Calculated properties

Compound & Space group & Case & Method & Remark & Result \\
\hline
one Ga atom on free-standing monolayer 1H-MoSe2 with a vacancy of one Mo and three of its Se neighbours (cut from the upper face) & - & - & HSE06+rVV10 on r²SCAN+rVV10 geometries & not checked against measurements; leaving the opening costs more & out-of-plane migration barrier through the layer, starting at the deepest site 0.82 eV \\
amorphous In-Zn mixed oxide with a molar In-to-Zn ratio of 5:1 & - & O atom (neighbours Zn at 2.00 Å (which has 5 O), Zn at 2.02 Å (4 O), Zn at 2.16 Å (5 O), In at 2.18 Å (5 O); 2.75 Å from the defect) at an O vacancy (charge 0; the missing O was bonded to 3 In; nearest metals In at 1.8 Å, In at 1.9 Å, In at 2.2 Å, Zn at 3.4 Å and Zn at 3.5 Å) & r2SCAN & not checked against measurements; a learned potential made the glass; it may ionize in a larger cell; includes a lasting rearrangement of the glass; with the core hole its sign may differ & O 1s binding energy shift in the initial-state approximation, relative to the O mean in the pristine film 0.03 eV; initial-state contribution to the O 1s binding energy shift, referenced to the same atom with no defect present 0.28 eV \\
amorphous In-Ga mixed oxide with a molar In-to-Ga ratio of 1:5 & - & O atom (bonded to 1 In and 2 Ga; 3.80 Å from the defect) at interstitial H (charge +1; as a hydroxyl; nearest metals Ga at 2.2 Å, Ga at 2.5 Å, In at 2.6 Å, Ga at 2.8 Å and Ga at 3.0 Å) & HSE06 on r²SCAN geometries & such values missed their lab check; a learned potential made the glass & ¹⁷O NMR quadrupolar coupling parameter C_Q 6.99 MHz \\
pentatitanium trisilicide & P6$_{3}$/mcm & random vacancies on the Ti sublattice, defect concentration 10% on the Ti sublattice, 6.2 per 100 sites overall, FM starting configuration, frozen lattice, orientationally averaged & PBEsol + Kubo-Greenwood & the host has few or slow carriers, so it may be off severalfold; relaxed without spin & ρ$_{0}$↑ (↑ = spin parallel to the starting moments) 490 micro-ohm cm; spin-down residual resistivity (spin antiparallel to the initial moments) 490 micro-ohm cm \\
Pt2Al3 & P-3m1 & interstitial N, having pushed one Pt off its site & r²SCAN + defect scattering theory & not checked against measurements; less reliable, as a host atom has left its site; spin-orbit coupling would change it & direction-averaged residual resistivity per atomic percent in the dilute limit 43.8 μΩ cm per at.%; dilute-limit defect resistivity per at.% for current along a 32.7 μΩ cm per at.%; specific residual resistivity along the c axis (dilute limit) 66.1 μΩ cm per at.% \\
aqueous cleavage of the Si-O bond of SiF-O at a bridgehead of the cage Si(OSiH2O)3SiH (a cluster model of SiO2) by HF with H3O⁺ & - & 3 more waters included explicitly, 1 mol dm⁻³ etchant with its components already associated, proceeds associatively & B3LYP-D4/C-PCM & this method missed its lab check & G(top) − G(bottom) at 25 °C for the two points that set the ωB97M-V barrier 72.7 kJ/mol \\
amorphous In-Ga-Zn oxide (In:Ga:Zn = 5:1:3) & - & O atom (bonded to 2 In and 2 Zn; 2.90 Å from the defect) at an O vacancy holding one H (charge +1; as H on metal; the missing O was bonded to 3 In and 1 Zn; nearest metals Zn at 1.9 Å, In at 2.1 Å, In at 2.2 Å, In at 2.8 Å and Zn at 3.0 Å) & LAK on r²SCAN geometries & such values missed their lab check; a learned potential made the glass & ¹⁷O NMR quadrupolar coupling parameter C_Q 4.17 MHz \\
free-standing fluorite (Fm-3m) CeO$_{2}$(110) slab with 8 cation layers & - & surface loading of 2 NH$_{3}$ for every 42 Å² of each face & r²SCAN+rVV10 & the same calculation in HSE06 missed its lab check; sensitive to the arrangement of H; the k-mesh can miss a band edge & E$_{vac}$ − E$_{VBM}$(bulk) averaged over both surfaces 4.46 eV \\
gas-phase reaction LaCp2(NHtBu) → LaCp2 + NHtBu & - & - & a collision-limit estimate on ωB97M-V//PBE0-D3(BJ) & not checked against measurements & upper bound on log10(k∞/s⁻¹) at 200 °C -21.3; upper bound on log10(k∞/s⁻¹) at 300 °C -14.0; upper bound on log10(k∞/s⁻¹) at 400 °C -8.8 \\
reaction Rh(cod)(Cp)* + O* → Rh(cyclo[CCH2CH2CHCHCH2CH2CH])(Cp)* + OH* on Rh(211) precovered with 7.9 O per nm² & - & 1.78 nm² cell, cod: 1,5-cyclooctadiene & rev-vdW-DF2 & this method missed its lab check on clean surfaces' barriers; the barrier may be too high, as the path starts above the reactants' lowest state; the surface itself rearranges; the layer rearranges into a higher form than its reference, and a lower one may exist; the clean surface's cell may differ in width & transition-state destabilization relative to the clean surface, both energies referenced to the gas (positive = less stable) 3.83 eV \\
amorphous InGaZnO4 of low density (5.53 g/cm³) & - & H atom (of a hydroxyl; nearest O at 0.967 and 2.52 Å; its O has In at 2.18 Å (which has 6 O), In at 2.25 Å (6 O)) at interstitial H (charge +1; as a hydroxyl; nearest metals In at 2.7 Å, In at 2.8 Å, In at 3.0 Å, Ga at 3.2 Å and Ga at 3.3 Å) & HSE06 on r²SCAN geometries & such values missed their lab check, which had only other elements; a learned potential made the glass; includes a lasting rearrangement of the glass & ²H NMR quadrupolar coupling parameter C_Q 0.304 MHz; quadrupolar asymmetry parameter η$_{Q}$ 0.02 \\
fluorinated m-HfO$_{2}$($\bar{1}$11) with 18.3 F/nm² & - & reaction Hf* + 4 F* + Hhfac(g) → Hf vacancy + HfF3(hfac)(g) + HF(g) at a top Hf atom (originally bonded to 6 F; already out on the surface, 6.3 Å from its lattice site), for a reconstructed variant of the surface, lateral cell area 1.31 nm² & ωB97M-V//r²SCAN+rVV10 & r2SCAN+rVV10 missed its lab check on which materials etch; the surface has many rebuilt forms, and lower ones may exist; the surface is metastable, as it has a lower form & overall reaction energy, normalised to the number of atoms removed 2.41 eV \\